Calculated properties

r2SCAN+rVV10//rev-vdW-DF2 predicts that the reaction AlH3(N(CH3)3)* → AlH2(N(CH3)3)* + H* on Al-terminated θ-CuAl2(001) precovered with 8.2 Cl per nm² (1.46 nm² cell) (remark: the same calculation in rev-vdW-DF2 missed its lab check on clean surfaces' barriers; the surface itself rearranges; the saddle has no imaginary mode on a rigid slab; the layer rearranges into a higher form than its reference, and a lower one may exist) has an E$_{TS}$ − E$_{IS}$, with the adsorbed reactant as initial state of 0.72 eV.
r2SCAN+rVV10//rev-vdW-DF2 gives the reaction SiH2OH* → SiHOH* + H* on W(110) (remark: the same calculation in rev-vdW-DF2 missed its lab check) an E$_{TS}$ − E$_{IS}$, with the adsorbed reactant as initial state of 0.03 eV.
rev-vdW-DF2 predicts that the reaction CHCF2* → CCF2* + H* on Ir(111) (remark: this method missed its lab check) has an E$_{TS}$ − E$_{IS}$, with the adsorbed reactant as initial state of 0.44 eV.
rev-vdW-DF2 predicts that the reaction CH3C(C)NC* → CH2C(C)NC* + H* on Co/Si-terminated CoSi(100) (remark: this method missed its lab check) has an E$_{TS}$ − E$_{IS}$, with the adsorbed reactant as initial state of 0.68 eV.